Simulation summary

r2SCAN with HSE06 band edges run on Al₃O₃N [R3̄m], carbon incorporated on the nitrogen sublattice (CN), at the defect's most favorable μ limit finished: formation energy (charge +3, Fermi level at VBM) = -0.49 eV, formation energy (charge +2, Fermi level at VBM) = 0.10 eV
DFT (r2SCAN) run on Sn₂PtSc₆ [P6̄2m] finished: spin-wave stiffness = 812 meV Å², exchange stiffness = 5.6 pJ/m
DFT (r2SCAN) run on Al₄Au₅Cu [Immm] finished: electric field gradient asymmetry η at the copper nucleus = 0.39
hybrid DFT (HSE06) run on zinc blende gallium arsenide [F4̄3m], gallium–selenium defect pair (GaAs–SeAs) (remark: shallow levels aren't counted) finished: most positive stable charge state = 1 e, q_min (most negative stable charge) = -1 e
r2SCAN with HSE06 band edges run on SnGeO4 [Cmmm], Sb on Sn's site, in the growth that favours it most (remark: further charges may be stable) finished: E_form (E_F at midgap) = -1.15 eV
DFT (r2SCAN) run on Al₄IrNiSc₂ [Amm2], Mössbauer hyperfine parameters of 193Ir finished: ΔE_Q(Ir) = 0.67 mm/s, electric field gradient V_zz at Ir = 4.25 ×10²¹ V/m², electric field gradient asymmetry η at the iridium nucleus = 0.39
DFT (r2SCAN) run on InZrIr₂ [I4/mmm] finished: net magnetic moment μ = 0.00 μB per atom
revTPSS run on AlB2-type vanadium diboride finished: ΔE_f = -0.81 eV atom⁻¹; vs measured: formation enthalpy -48.7 kcal/mol, or -0.704 eV/atom (298 K)
DFT (r2SCAN) run on Ir₂Ca₂Sb [C2/c] finished: magnitude of the Ir quadrupole coupling constant = 440 MHz, highest pure quadrupole resonance frequency of iridium = 236 MHz
r2SCAN+rVV10 with HSE06 band edges run on tetragonal CaHI (001)/sillenite Bi₁₂SiO₂₀ (110) heterojunction (remark: this method missed its lab check) finished: conduction band offset of CaHI with respect to Bi₁₂SiO₂₀ = 0.31 eV
r2SCAN+rVV10 with HSE06 band edges run on Ba4O3 [P-43m], S on O's site, in the growth that favours it most finished: formation energy (charge 0, Fermi level at VBM) = 0.78 eV, formation energy (charge -1, Fermi level at VBM) = 1.40 eV
DFT (r2SCAN) run on Ga₂Ir₂Co₂MnTi [P4̄m2], Mössbauer hyperfine parameters of 193Ir finished: ΔE_Q(Ir) = -1.00 mm/s, electric field gradient V_zz at Ir = -6.14 ×10²¹ V/m², electric field gradient asymmetry η at the iridium nucleus = 0.61